Calculated properties

Fe12PdPt3 (space group Im-3m) | DFT (PBEsol) | ΔE_mix vs. Pm3̄m Fe₃Pt and Pm3̄m Fe₃Pd: -0.341 meV/atom | Hill shear modulus: 51.52 GPa | E_Hill: 141.6 GPa | highest Γ-point phonon frequency of the simulation cell: 290.2 1/cm | Voigt-Reuss-Hill Poisson ratio ν_VRH: 0.374